WC predicts that Cu4Pd3Ir (P4/mmm, tetragonal) has a density of states N(E) averaged over approximately E_F ± 0.2 eV of 0.995 states/eV per atom.
PBEsol gives InCuZr (F-43m, cubic) a density of states N(E) averaged over approximately E_F ± 0.2 eV of 0.156 states/eV per atom, an avg. Fermi velocity v_F of 2.777 10⁵ m/s, a Hill-averaged shear modulus G_H of 60.02 GPa, a VRH Young's modulus of 152.7 GPa, a C11 of 203.8 GPa and a C12 of 65.27 GPa.
PBEsol gives Ni2LiP2 (I4/mmm, tetragonal) (biaxial ε_∥ = +4.5%, (001) plane) a density of states N(E) averaged over approximately E_F ± 0.2 eV of 0.501 states/eV per atom, a strain energy per atom of 29.55 meV atom⁻¹ and a half-trace of the in-plane stress tensor (compression negative) of 7.833 GPa.
r2SCAN+SOC predicts that VSi4C5 (P3m1, trigonal) has a density of states N(E) averaged over approximately E_F ± 0.2 eV of 0.120 states/eV per atom, a max. atomic spin moment m_s of 0.877 μB and a magnitude of the largest atomic orbital magnetic moment of 0.014 μB.
HSE06 gives V2TaSi6 (C222, orthorhombic) a density of states N(E) averaged over approximately E_F ± 0.2 eV of 0.332 states/eV per atom.
WC predicts that SnZrY (P4/nmm, tetragonal) (with the lattice vectors of YZrBi) has a density of states N(E) averaged over approximately E_F ± 0.2 eV of 0.848 states/eV per atom.
r2SCAN gives NbSTe (P3m1, trigonal) (with the lattice vectors of VSTe) a density of states N(E) averaged over approximately E_F ± 0.2 eV of 0.761 states/eV per atom.
PBEsol gives Mn2LaO6 (P-31m, trigonal) a density of states N(E) averaged over approximately E_F ± 0.2 eV of 0.449 states/eV per atom, a spin polarization near E_F of 100 %, a Hill-averaged shear modulus G_H of 49.96 GPa, a VRH Young's modulus of 135.4 GPa, a C11 of 272.0 GPa and a C12 of 138.4 GPa.